First-principles data

When hexagonal AuV4C2S (P-6m2, hexagonal) is calculated with PBEsol, the density of states within about 0.2 eV of the Fermi level is 0.681 states/eV per atom, the shear modulus (Hill average) is 102.8 GPa, the Young's modulus (Hill average) is 266.3 GPa, the elastic constant C11 is 356.0 GPa, the elastic constant C12 is 116.7 GPa and the elastic constant C13 is 166.1 GPa. We ran r2SCAN on the (311) surface of auricupride (Cu3Au) (t_film = 4.5 Å) and found that its density of states within about 0.2 eV of the Fermi level is 0.319 states/eV per atom. When PrAgPb (P63mc) is calculated with MS1 (remark: not the ground state), the density of states within about 0.2 eV of the Fermi level is 2.268 states/eV per atom, the spin polarisation near the Fermi level is 82.63 % and the largest spin moment on one atom is 2.187 μB. We ran MGGAC on cubic PdBi2 (110) (Fm-3m, cubic) (t_film = 11.9 Å) and found that its density of states within about 0.2 eV of the Fermi level is 0.368 states/eV per atom. When hexagonal AlY6Sb2 (P-62m, hexagonal) is calculated with r2SCAN, the density of states within about 0.2 eV of the Fermi level is 1.272 states/eV per atom. We ran MS0 on trigonal AlWV (11-20) (P3m1, trigonal) (t_film = 4.3 Å) and found that its density of states within about 0.2 eV of the Fermi level is 0.936 states/eV per atom. We ran r2SCAN+SOC on hexagonal SnTi6Sb2 (P-62m, hexagonal) and found that its density of states within about 0.2 eV of the Fermi level is 0.598 states/eV per atom. We ran HSE06 on tetragonal Co4YBaP4 (101) (P4/mmm, tetragonal) (t_film = 10.6 Å) and found that its density of states within about 0.2 eV of the Fermi level is 0.290 states/eV per atom.